Simulation summary

Task: estimate the AM05 result for MgGa2Te4 (I422, #97) (at 2 GPa).
Answer: electronic density of states near the Fermi level (within about 0.2 eV) 0.091 states/eV per atom

Task: estimate the HSE06+D3(BJ) result for SnPt2S2Se4 (P3m1, #156) (uniaxially strained by +1.5% along [0001]).
Answer: electronic density of states near the Fermi level (within about 0.2 eV) 0.045 states/eV per atom, total energy per atom referenced to zero strain 0.406 meV/atom and uniaxial stress (tension positive) 0.464 GPa

Task: estimate the GGA-PBEsol result for TiSi (Pm-3m, #221).
Answer: electronic density of states near the Fermi level (within about 0.2 eV) 1.541 states/eV per atom and mean carrier speed at the Fermi energy 2.575 10⁵ m/s

Q: What does HISS give for 1T-SiTe2 (remark: doubtful: the k-mesh, or the interpolation on it, may be too coarse)?
A: The electronic density of states near the Fermi level (within about 0.2 eV) is 0.269 states/eV per atom and the mean carrier speed at the Fermi energy is 5.494 10⁵ m/s.

Task: estimate the DFT-LDA result for Zr3NbAl2C2 (P3m1, #156) (ε_biax = -1% in the (0001) plane).
Answer: electronic density of states near the Fermi level (within about 0.2 eV) 0.374 states/eV per atom

Task: estimate the HISS+SOC result for CoAgSb6 (R-3, #148).
Answer: electronic density of states near the Fermi level (within about 0.2 eV) 0.412 states/eV per atom

Q: What does HISS give for Ta3VRh2 (Fmm2, #42)?
A: The electronic density of states near the Fermi level (within about 0.2 eV) is 0.453 states/eV per atom.

Q: What does r²SCAN give for Y4ScSb5 (I4/m, #87)?
A: The electronic density of states near the Fermi level (within about 0.2 eV) is 0.122 states/eV per atom.

Task: estimate the DFT-LDA result for Y2Hf2Rh3 (R-3m, #166).
Answer: electronic density of states near the Fermi level (within about 0.2 eV) 0.654 states/eV per atom

Task: estimate the WC result for Nb3Al2Mo4 (P-3m1, #164) (uniaxially strained by -4.5% along [1-100]).
Answer: electronic density of states near the Fermi level (within about 0.2 eV) 0.637 states/eV per atom

Task: estimate the HSE result for La2PdZnP2O2 (P-4m2, #115).
Answer: electronic density of states near the Fermi level (within about 0.2 eV) 0.324 states/eV per atom

Task: estimate the rev-vdW-DF2 result for AgZn5 (Cmmm, #65) (uniaxial ε_[010] = -2.25%, ε⊥ = 0).
Answer: electronic density of states near the Fermi level (within about 0.2 eV) 0.304 states/eV per atom

Q: What does LDA (VWN) give for CoNi2Ga (P4/mmm) (-3% biaxial strain in the (001) plane, other dimensions held)?
A: The electronic density of states near the Fermi level (within about 0.2 eV) is 1.191 states/eV per atom, the mean carrier speed at the Fermi energy is 2.071 10⁵ m/s, the spin polarization near the Fermi level is -51.35 % and the maximum local spin moment is 1.050 μ_B.

Q: What does DFT-LDA give for NbCuCo (P6_3/mmc, #194)?
A: The electronic density of states near the Fermi level (within about 0.2 eV) is 0.699 states/eV per atom.

Q: What does DFT-LDA give for IrGe (Pnma, #62) (at 12 GPa)?
A: The electronic density of states near the Fermi level (within about 0.2 eV) is 0.501 states/eV per atom.

Task: estimate the GGA-PBEsol result for RuNiPtIn (F-43m, #216).
Answer: electronic density of states near the Fermi level (within about 0.2 eV) 1.242 states/eV per atom, mean carrier speed at the Fermi energy 1.728 10⁵ m/s, spin polarization near the Fermi level -29.99 % and maximum local spin moment 0.881 μ_B

Q: What does HSE give for SnAu2InBi (P3m1, #156)?
A: The electronic density of states near the Fermi level (within about 0.2 eV) is 0.314 states/eV per atom.

Task: estimate the BLYP result for Ir4AgCu (Amm2, #38).
Answer: electronic density of states near the Fermi level (within about 0.2 eV) 1.218 states/eV per atom

Q: What does r²SCAN give for ordered NiNbSi1.5Ge0.5 (P4mm, #99) (using the Ni2Mo2Si3Ge cell parameters)?
A: The electronic density of states near the Fermi level (within about 0.2 eV) is 0.633 states/eV per atom.

Q: What does r²SCAN give for SrVNiAs2 (I-4m2, #119)?
A: The electronic density of states near the Fermi level (within about 0.2 eV) is 0.420 states/eV per atom, the spin polarization near the Fermi level is 37.39 %, the Hill shear modulus is 32.03 GPa, the E_VRH is 83.37 GPa, the stiffness matrix element C11 is 139.3 GPa and the stiffness matrix element C12 is 39.04 GPa.

Q: What does SOGGA give for AuCu2S2 (I4/mmm, #139)?
A: The electronic density of states near the Fermi level (within about 0.2 eV) is 0.195 states/eV per atom.

Task: estimate the SCAN result for MnFe2Ni5 (Cmmm, #65).
Answer: electronic density of states near the Fermi level (within about 0.2 eV) 0.658 states/eV per atom, spin polarization near the Fermi level -54.57 % and maximum local spin moment 3.383 μ_B

Task: estimate the WC result for TiTa2Mo (Immm, #71).
Answer: electronic density of states near the Fermi level (within about 0.2 eV) 1.149 states/eV per atom and mean carrier speed at the Fermi energy 3.884 10⁵ m/s

Task: estimate the MS2 result for CoNi2Zn (P4/mmm, #123).
Answer: electronic density of states near the Fermi level (within about 0.2 eV) 0.663 states/eV per atom, mean carrier speed at the Fermi energy 3.656 10⁵ m/s, spin polarization near the Fermi level -52.36 % and maximum local spin moment 1.976 μ_B